Within r²SCAN, the ruthenium aluminum silicide Ru6AlSi5 (space group Immm) is found to have a modulus of rigidity (G) of 118 GPa, a Young's modulus (Y) of 309 GPa, a Poisson's ratio σ of 0.31, a mass density of 8.61 g cm⁻³, a bulk modulus B of 272 GPa and an AU of 0.82.
Within r²SCAN, pentlandite-type Co8PdS8 is found to have a modulus of rigidity (G) of 53.1 GPa, a Young's modulus (Y) of 133 GPa, a Poisson's ratio σ of 0.25, a mass density of 5.66 g cm⁻³, a bulk modulus B of 90.5 GPa and an AU of 0.05.
HfMnCo intermetallic (space group Imma) was studied in r²SCAN, where its modulus of rigidity (G) equals 80.3 GPa, its Young's modulus (Y) equals 202 GPa, its Poisson's ratio σ equals 0.26, its mass density equals 11 g cm⁻³, its bulk modulus B equals 137 GPa and its AU equals 0.60.
Y3CoGa5 (space group P-62m) was studied in r²SCAN, where its modulus of rigidity (G) equals 62.9 GPa, its Young's modulus (Y) equals 153 GPa, its Poisson's ratio σ equals 0.22, its mass density equals 6.51 g cm⁻³, its bulk modulus B equals 89.8 GPa and its AU equals 0.30.
CNbSe2V (space group P3m1) was studied in r2SCAN+rVV10, where its modulus of rigidity (G) equals 47.6 GPa, its Young's modulus (Y) equals 117 GPa, its Poisson's ratio σ equals 0.22, its mass density equals 6.46 g cm⁻³, its bulk modulus B equals 55.6 GPa and its AU equals 4.4.
the barium copper antimonide BaCuSb (space group P6_3/mmc) was studied in r2SCAN+rVV10, where its modulus of rigidity (G) equals 34.0 GPa, its Young's modulus (Y) equals 83.6 GPa, its Poisson's ratio σ equals 0.23, its mass density equals 6.22 g cm⁻³, its bulk modulus B equals 50.6 GPa and its AU equals 0.13.
Within r²SCAN, Ir2CuAl4 intermetallic (space group R-3m) is found to have a modulus of rigidity (G) of 78.4 GPa, a Young's modulus (Y) of 205 GPa, a Poisson's ratio σ of 0.30, a mass density of 9.03 g cm⁻³, a bulk modulus B of 173 GPa and an AU of 0.16.
Within r²SCAN, Nb2FeAl3 intermetallic (space group P6_3/mmc) is found to have a modulus of rigidity (G) of 110 GPa, a Young's modulus (Y) of 268 GPa, a Poisson's ratio σ of 0.22, a mass density of 5.91 g cm⁻³, a bulk modulus B of 158 GPa and an AU of 0.00.
cubic calcium sulfoaluminate was studied in r²SCAN, where its modulus of rigidity (G) equals 35.8 GPa, its Young's modulus (Y) equals 95.6 GPa, its Poisson's ratio σ equals 0.33, its mass density equals 2.50 g cm⁻³, its bulk modulus B equals 96.2 GPa and its AU equals 1.3. Experiment gives Ca4Al6O12(SO4) (cubic) a density of 2.61 g/cm³.
Within r²SCAN, the neodymium nickel silicide Nd3Ni6Si2 (space group Im-3m) is found to have a modulus of rigidity (G) of 60.5 GPa, a Young's modulus (Y) of 154 GPa, a Poisson's ratio σ of 0.27, a mass density of 7.95 g cm⁻³, a bulk modulus B of 114 GPa and an AU of 0.21.
ZrVF6 (space group Fm-3m) was studied in r2SCAN+U, where its modulus of rigidity (G) equals 35.1 GPa, its Young's modulus (Y) equals 92.0 GPa, its Poisson's ratio σ equals 0.31, its mass density equals 3.13 g cm⁻³, its bulk modulus B equals 81.8 GPa and its AU equals 7.2.
La4N2Se3 (space group C2/m) was studied in r2SCAN+rVV10, where its modulus of rigidity (G) equals 26.3 GPa, its Young's modulus (Y) equals 67.3 GPa, its Poisson's ratio σ equals 0.28, its mass density equals 5.96 g cm⁻³, its bulk modulus B equals 43.1 GPa and its AU equals 1.7.
Within r2SCAN+U, rhombohedral lithium iron(III) phosphate is found to have a modulus of rigidity (G) of 52.7 GPa, a Young's modulus (Y) of 135 GPa, a Poisson's ratio σ of 0.28, a mass density of 3.07 g cm⁻³, a bulk modulus B of 99.3 GPa and an AU of 0.21.
Within r2SCAN+rVV10, C20H22N4O6S2 (space group P-1) is found to have a modulus of rigidity (G) of 4.5 GPa, a Young's modulus (Y) of 12.3 GPa, a Poisson's ratio σ of 0.36, a mass density of 1.50 g cm⁻³, a bulk modulus B of 12.6 GPa and an AU of 10.
Within r²SCAN, ordered In0.5Al0.5F3 (space group R-3) is found to have a modulus of rigidity (G) of 38.2 GPa, a Young's modulus (Y) of 80.4 GPa, a Poisson's ratio σ of 0.05, a mass density of 4.25 g cm⁻³, a bulk modulus B of 24.2 GPa and an AU of 3.9.
Within r²SCAN, the scandium tin carbide Sc4Sn2C (space group I4/mmm) is found to have a modulus of rigidity (G) of 51.9 GPa, a Young's modulus (Y) of 129 GPa, a Poisson's ratio σ of 0.24, a mass density of 4.81 g cm⁻³, a bulk modulus B of 84.4 GPa and an AU of 0.93.
Ca2Pd4ZnSn3 intermetallic (space group P-4m2) was studied in r²SCAN, where its modulus of rigidity (G) equals 11.5 GPa, its Young's modulus (Y) equals 33.0 GPa, its Poisson's ratio σ equals 0.43, its mass density equals 7.17 g cm⁻³, its bulk modulus B equals 80.2 GPa and its AU equals 1.7.
MgRuRhSn (space group F-43m) was studied in r²SCAN, where its modulus of rigidity (G) equals 98.2 GPa, its Young's modulus (Y) equals 248 GPa, its Poisson's ratio σ equals 0.26, its mass density equals 9.32 g cm⁻³, its bulk modulus B equals 172 GPa and its AU equals 0.06.
Within r²SCAN, L12 In3Th is found to have a modulus of rigidity (G) of 35.1 GPa, a Young's modulus (Y) of 90.6 GPa, a Poisson's ratio σ of 0.29, a mass density of 9.08 g cm⁻³, a bulk modulus B of 71.8 GPa and an AU of 0.22. Experiment gives it a density of 9.25 g/cm³ (L12, 298 K, X-ray powder diffraction).
Within r2SCAN+rVV10, RbDyS2 (space group R-3m) is found to have a modulus of rigidity (G) of 31.0 GPa, a Young's modulus (Y) of 76.9 GPa, a Poisson's ratio σ of 0.24, a mass density of 4.83 g cm⁻³, a bulk modulus B of 49.6 GPa and an AU of 0.59.
Within r2SCAN+rVV10, the yttrium tin sulfide Y5SnS5 (space group C2/m) is found to have a modulus of rigidity (G) of 45.5 GPa, a Young's modulus (Y) of 112 GPa, a Poisson's ratio σ of 0.23, a mass density of 4.42 g cm⁻³, a bulk modulus B of 69.2 GPa and an AU of 0.82.
C13H21NO3 (space group P2_1) was studied in r2SCAN+rVV10, where its modulus of rigidity (G) equals 6.0 GPa, its Young's modulus (Y) equals 15.1 GPa, its Poisson's ratio σ equals 0.26, its mass density equals 1.28 g cm⁻³, its bulk modulus B equals 10.5 GPa and its AU equals 1.5.
the manganese indium chromium sulfide MnInCrS4 (space group Imma) was studied in r²SCAN, where its modulus of rigidity (G) equals 33.1 GPa, its Young's modulus (Y) equals 87.2 GPa, its Poisson's ratio σ equals 0.32, its mass density equals 4.10 g cm⁻³, its bulk modulus B equals 79.3 GPa and its AU equals 0.48.
Within r2SCAN+rVV10, C14H8Br2 (space group P2_1) is found to have a modulus of rigidity (G) of 5.5 GPa, a Young's modulus (Y) of 14.4 GPa, a Poisson's ratio σ of 0.31, a mass density of 2.08 g cm⁻³, a bulk modulus B of 12.2 GPa and an AU of 2.0.